- CoPt2Ni (I-4m2): EAM (force field) elastic stiffness coefficient c44 86.60 GPa, Poisson's ratio (Voigt–Reuss–Hill average) 0.380, longitudinal acoustic velocity (polycrystalline average) 4.316 km/s, v_t (polycrystal) 1.900 km/s, elastic Debye temperature θ_D 273.3 K
- La2BiInO6 (P-6m2): TPSS direction-averaged hole mass m_h (harmonic mean) 1.122 m_e
- Cu10Hg2Sb4S13 (I-42m): DFT (PBE) (remark: doubtful: the gap is so narrow that the bands may be crossed or inverted) calculated E_gap 0.08 eV
- MnFePtNi (P4mm): PET-OMat-S (machine-learned potential) elastic stiffness coefficient c44 97.45 GPa, Poisson's ratio (Voigt–Reuss–Hill average) 0.316, longitudinal acoustic velocity (polycrystalline average) 4.914 km/s, v_t (polycrystal) 2.547 km/s, elastic Debye temperature θ_D 359.7 K